GGA-PBE run on Mn4FeNi5 in P4/mmm finished: atomic volume = 12 Å3/atom
DFT-LDA run on 2H β-gallium selenide, biaxially strained by +2.4% in the (0001) plane finished: frequency of the lowest Γ-point optical mode (negative values denote imaginary frequencies) = 19.48 1/cm
r2SCAN meta-GGA run on ScGaAs2O8 in P-4 finished: atomic volume = 18 Å3/atom
GFN1-xTB (tight binding) run on zinc-blende copper(I) chloride in F-43m, starting from the R3m structure finished: computed bandgap energy = 1.8 eV [measured: band gap 3.3 eV (approximate)]
HSE06@PBE run on KNaH4N2 in Pm finished: computed bandgap energy = 3.2 eV
GGA-PBE run on Hf2ZrTi2N5 in Cm, biaxially strained by -1.2% in the (010) plane finished: density of states within about 0.2 eV of the Fermi energy = 0.394 states/eV per atom, avg. in-plane stress (+ = tension) = -7.654 GPa
LDA (VWN) run on CrSSe in P2/m (remark: doubtful) finished: density of states within about 0.2 eV of the Fermi energy = 0.586 states/eV per atom
GGA-PBE run on ZrNbSi2 in Pmmm finished: density of states within about 0.2 eV of the Fermi energy = 0.568 states/eV per atom, mean carrier speed at the Fermi energy = 5.171 10⁵ m/s